Computed values

reaction Mo(CO)6* → Mo(CO)5* + CO* on Si-terminated tetragonal MoSi2(112) precovered with 4.8 CH3 per nm², simulation cell of 1.65 nm² in the surface plane
functional: harmonic transition-state theory on r2SCAN+rVV10//rev-vdW-DF2
remark: the same calculation in rev-vdW-DF2 missed its lab check on clean surfaces' barriers; the surface itself rearranges; the layer rearranges into a higher form than its reference, and a lower one may exist; may be too fast, as any rise to the separated fragments isn't counted
base-10 logarithm of the forward reaction rate constant in s⁻¹ at 200 °C: -20.8
base-10 logarithm of the forward reaction rate constant in s⁻¹ at 300 °C: -15.3
base-10 logarithm of the forward reaction rate constant in s⁻¹ at 400 °C: -11.4
log10 γ (reaction probability per gas-phase collision with the surface, no blocking by the layer, 300 °C): -28.8

the reaction RuCl2(CO)3* → RuCl(CO)3* + Cl* on Ru/Si-terminated CsCl-type RuSi(110) precovered with 16.5 Ru per nm², 0.97 nm² cell
functional: harmonic transition-state theory on r2SCAN+rVV10//rev-vdW-DF2
remark: the same calculation in rev-vdW-DF2 missed its lab check on clean surfaces' barriers; the program warned about an electronic state; an adsorbed state may be short-lived; it may split as it lands; no saddle, as the path falls straight to the products; may be too fast, as any rise to the separated fragments isn't counted; further bonds break past the saddle
base-10 logarithm of the forward reaction rate constant in s⁻¹ at 200 °C: 12.9
base-10 logarithm of the forward reaction rate constant in s⁻¹ at 300 °C: 12.8
base-10 logarithm of the forward reaction rate constant in s⁻¹ at 400 °C: 12.6

Ni(CH2CHCH2)2* → Ni(CH2CHCH2)* + CH2CHCH2* on Al/Ni-terminated NiAl(110) with 22.4 Ni/nm² preadsorbed, simulation cell of 0.94 nm² in the surface plane
functional: harmonic transition-state theory on r2SCAN+rVV10//rev-vdW-DF2
remark: the same calculation in rev-vdW-DF2 missed its lab check on clean surfaces' barriers; the surface itself rearranges; may include the slab's own magnetism; the layer rearranges into a higher form than its reference, and a lower one may exist; an adsorbed state may be short-lived; the barrier may be too high, as the path starts above the reactants' lowest state; the saddle has no imaginary mode on a rigid slab; the saddle is mainly another motion than the bond's breaking; may be too fast, as any rise to the separated fragments isn't counted
base-10 logarithm of the forward reaction rate constant in s⁻¹ at 200 °C: 7.7
base-10 logarithm of the forward reaction rate constant in s⁻¹ at 300 °C: 8.5
base-10 logarithm of the forward reaction rate constant in s⁻¹ at 400 °C: 9.1

reaction Al(CH3CH(CH2)CH3)3F* + ZrF3* → Al(CH3CH(CH2)CH3)2F* + Zr(CH3CH(CH2)CH3)F3* on Al-terminated D023-ZrAl3(110)
functional: harmonic transition-state theory on r2SCAN+rVV10//rev-vdW-DF2
remark: the same calculation in rev-vdW-DF2 missed its lab check on barriers; the barrier may be too low, as DFT didn't follow the whole path
log10(kf/s⁻¹) at 200 °C, per site at unit coverages: 9.2
log10(kf/s⁻¹) at 300 °C, per site at unit coverages: 9.5
log10(kf/s⁻¹) at 400 °C, per site at unit coverages: 9.7
log10 of the backward rate constant in site⁻¹ s⁻¹ at 300 °C and unit coverages: 1.9

the reaction Cu(hfac)(cod)* → Cu(cyclo[CCH2CH2CHCHCH2CH2CH])(hfac)* + H* on Al-terminated θ-CuAl2(001), cod: 1,5-cyclooctadiene, hfac: hexafluoroacetylacetonate
functional: harmonic transition-state theory on r2SCAN+rVV10//rev-vdW-DF2
remark: the same calculation in rev-vdW-DF2 missed its lab check on barriers; a bond is so stretched that an adsorbate may be little more than its pieces; a lower path, on which other bonds change too, may exist; it probably has a faster way to split
base-10 logarithm of the forward reaction rate constant in s⁻¹ at 200 °C: -1.1
base-10 logarithm of the forward reaction rate constant in s⁻¹ at 300 °C: 1.3
base-10 logarithm of the forward reaction rate constant in s⁻¹ at 400 °C: 3.0

reaction Ir(cod)(Cp)* + O* → Ir(cyclo[CCHCHCHCH])(cod)* + OH* on Ir(211) precovered with 7.7 O per nm², 1.82 nm² cell, cod: 1,5-cyclooctadiene
functional: harmonic transition-state theory on r2SCAN+rVV10//rev-vdW-DF2
remark: the same calculation in rev-vdW-DF2 missed its lab check on clean surfaces' barriers; the barrier may be too low, as DFT didn't follow the whole path; may be too fast, as any rise to the separated fragments isn't counted
log10(kf/s⁻¹) at 200 °C, per site at unit coverages: 5.9
log10(kf/s⁻¹) at 300 °C, per site at unit coverages: 7.2
log10(kf/s⁻¹) at 400 °C, per site at unit coverages: 8.0

reaction MoO2(acac)2* → MoO(acac)2* + O* on Mo(110) precovered with 4.6 NH per nm², 1.75 nm² cell, acac: acetylacetonate
functional: harmonic transition-state theory on RPBE//rev-vdW-DF2
remark: the barrier may be too high, as the path starts above the reactants' lowest state; the layer rearranges into a higher form than its reference, and a lower one may exist; may be too fast, as any rise to the separated fragments isn't counted
base-10 logarithm of the forward reaction rate constant in s⁻¹ at 200 °C: 7.7
base-10 logarithm of the forward reaction rate constant in s⁻¹ at 300 °C: 8.7
base-10 logarithm of the forward reaction rate constant in s⁻¹ at 400 °C: 9.4
log10 γ (reaction probability per gas-phase collision with the surface, no blocking by the layer, 300 °C): 0.0

breakup of surface-bound (CH3)2NNH2 into adsorbed N(CH3)2 and NH2 fragments on the (0001) face of ruthenium already carrying 4.9 C2H5 per square nanometer, simulation cell of 1.02 nm² in the surface plane
functional: harmonic transition-state theory on r2SCAN+rVV10//rev-vdW-DF2
remark: the same calculation in rev-vdW-DF2 missed its lab check on clean surfaces' barriers; the layer has a lower arrangement that the search missed; the barrier may be too high, as the path starts above the reactants' lowest state; the search may have missed a lower arrangement of the layer; may be too fast, as any rise to the separated fragments isn't counted
base-10 logarithm of the forward reaction rate constant in s⁻¹ at 200 °C: 3.8
base-10 logarithm of the forward reaction rate constant in s⁻¹ at 300 °C: 5.2
base-10 logarithm of the forward reaction rate constant in s⁻¹ at 400 °C: 6.3

the reaction TiI4* + SiCl3* → TiI3* + SiCl3I* on Si/Ti-terminated Ti5Si3(0001)
functional: harmonic transition-state theory on RPBE//rev-vdW-DF2
remark: the program warned about an electronic state; the barrier may be too low, as DFT didn't follow the whole path
log10(kf/s⁻¹) at 200 °C, per site at unit coverages: -5.1
log10(kf/s⁻¹) at 300 °C, per site at unit coverages: -2.0
log10(kf/s⁻¹) at 400 °C, per site at unit coverages: 0.1
log10 of the backward rate constant in site⁻¹ s⁻¹ at 300 °C and unit coverages: -3.3

reaction Mo((CH3)3CN)2(N(CH3)2)2* → Mo(CH3C(CH2)(CH3)N)((CH3)3CN)(N(CH3)2)2* + H* on Si-terminated Mo5Si3(110)
functional: harmonic transition-state theory on RPBE//rev-vdW-DF2
remark: the barrier may be too low, as DFT didn't follow the whole path; the reactant is unbound in this method, so this means little
base-10 logarithm of the forward reaction rate constant in s⁻¹ at 200 °C: -1.7
base-10 logarithm of the forward reaction rate constant in s⁻¹ at 300 °C: 0.7
base-10 logarithm of the forward reaction rate constant in s⁻¹ at 400 °C: 2.4

surface decomposition of CH3NH2* to CH3NH* + H* on the Al termination of Ni2Al3(10-11)
functional: harmonic transition-state theory on rev-vdW-DF2
remark: this method missed its lab check on barriers
base-10 logarithm of the forward reaction rate constant in s⁻¹ at 200 °C: 6.4
base-10 logarithm of the forward reaction rate constant in s⁻¹ at 300 °C: 7.5
base-10 logarithm of the forward reaction rate constant in s⁻¹ at 400 °C: 8.4
log10 of the backward rate constant in site⁻¹ s⁻¹ at 300 °C and unit coverages: -0.8
log10 of the reaction probability per gas-surface collision at 300 °C: 0.0

bond scission of adsorbed Al(CH3)Cl that gives Al(CH3)* and Cl* on rhodium (100)
functional: harmonic transition-state theory on r2SCAN+rVV10//rev-vdW-DF2
remark: the same calculation in rev-vdW-DF2 missed its lab check on barriers; the path may rise further; only an estimate, as no saddle converged
base-10 logarithm of the forward reaction rate constant in s⁻¹ at 200 °C: 8.6
base-10 logarithm of the forward reaction rate constant in s⁻¹ at 300 °C: 9.2
base-10 logarithm of the forward reaction rate constant in s⁻¹ at 400 °C: 9.7
log10 of the backward rate constant in site⁻¹ s⁻¹ at 300 °C and unit coverages: 3.0

reaction Co(Cp)* → Co(cyclo[CCHCHCHCH])* + H* on Co/Si-terminated CoSi2(110)
functional: harmonic transition-state theory on RPBE//rev-vdW-DF2
base-10 logarithm of the forward reaction rate constant in s⁻¹ at 200 °C: 5.3
base-10 logarithm of the forward reaction rate constant in s⁻¹ at 300 °C: 6.8
base-10 logarithm of the forward reaction rate constant in s⁻¹ at 400 °C: 7.9
log10 of the backward rate constant in site⁻¹ s⁻¹ at 300 °C and unit coverages: 6.3

the reaction Ti(N(CH3)2)2Cl2* → Ti(N(CH3)2)2Cl* + Cl* on Si-terminated C54-TiSi2(111) precovered with 13.9 H per nm², 1.36 nm² cell
functional: harmonic transition-state theory on r2SCAN+rVV10//rev-vdW-DF2
remark: the same calculation in rev-vdW-DF2 missed its lab check on clean surfaces' barriers; the surface itself rearranges; may include a further rebuilding of the surface; may be too fast, as any rise to the separated fragments isn't counted
base-10 logarithm of the forward reaction rate constant in s⁻¹ at 200 °C: 0.4
base-10 logarithm of the forward reaction rate constant in s⁻¹ at 300 °C: 2.4
base-10 logarithm of the forward reaction rate constant in s⁻¹ at 400 °C: 3.8

reaction Hf(MeCp)2(CH3)* → Hf(MeCp)(CH3)* + (MeCp)* on Si-terminated HfSi(210) (axes b < c < a)
functional: harmonic transition-state theory on rev-vdW-DF2
remark: this method missed its lab check on barriers
base-10 logarithm of the forward reaction rate constant in s⁻¹ at 200 °C: 9.2
base-10 logarithm of the forward reaction rate constant in s⁻¹ at 300 °C: 9.8
base-10 logarithm of the forward reaction rate constant in s⁻¹ at 400 °C: 10.3
log10 of the backward rate constant in site⁻¹ s⁻¹ at 300 °C and unit coverages: 5.5

SiH3CH3(ads) → SiH2CH3(ads) + H(ads) on Mo3Si(110) (Si termination, Cl precoverage 8.9 nm⁻²), simulation cell of 1.35 nm² in the surface plane
functional: harmonic transition-state theory on r2SCAN+rVV10//rev-vdW-DF2
remark: the same calculation in rev-vdW-DF2 missed its lab check on clean surfaces' barriers; the layer rearranges into a higher form than its reference, and a lower one may exist; only an estimate, as no saddle converged
base-10 logarithm of the forward reaction rate constant in s⁻¹ at 200 °C: -0.3
base-10 logarithm of the forward reaction rate constant in s⁻¹ at 300 °C: 1.6
base-10 logarithm of the forward reaction rate constant in s⁻¹ at 400 °C: 2.9
log10 of the backward rate constant in site⁻¹ s⁻¹ at 300 °C and unit coverages: 7.8
log10 γ (reaction probability per gas-phase collision with the surface, no blocking by the layer, 300 °C): -10.8